Computed values

formula, symmetry, system, theory, remark, result
LaMnNP, "P4/nmm, No. 129", -, PBEsol+DMFT, -, largest lasting moment of a d shell in the paramagnet 1.085 μB; largest instantaneous moment of a d shell 2.131 μB
Cu6BiSbTe8, Amm2, -, BLYP, doubtful: it includes the strain energy of another functional's geometry, energy of mixing from Cu3BiTe4 and Cu3SbTe4 in the I-42m structure 0.639 meV/atom
Nb3MoAl4, I4mm, -, GGA-PBEsol, -, volume 16.5 Å³/atom
Ra2PdO3, "Immm, No. 71", -, GGA-PBEsol, -, computed band gap 0.00 eV
lithium orthoniobate (Li3NbO4), "I-43m, No. 217", "Nb-site Mo, 1 in every 4 substituted", GGA-PBEsol, -, substitution energy 3.37 eV
K2MoO3S, "P-1, No. 2", "S-site P, 1 in every 4 substituted", HSE, -, lattice constant a 6.232 Å; lattice constant b 7.285 Å; lattice constant c 7.801 Å; mean distance from the doped site to its nearest neighbour 2.337 Å; change in volume per atom 0.830 %
Pd4Au4Ag, I4/mmm, -, EAM (force field), -, shear modulus (Hill average) 37.45 GPa; Young's modulus (Hill average) 104.7 GPa; elastic constant C11 233.0 GPa; elastic constant C12 120.0 GPa; elastic constant C13 155.9 GPa; elastic constant C33 197.7 GPa
BaAuO2, "C2/m, No. 12", "(110) surface plane, t_film = 8.8 Å", r²SCAN, -, surface energy 1.25 J/m2